According to optB88-vdW, AlGaInP3 (No. 156) (started as P3m1 (form 2)) (remark: doubtful: it includes the strain energy of another functional's geometry) has an energy relative to the P3m1 (form 1) structure of -1.070 meV/atom.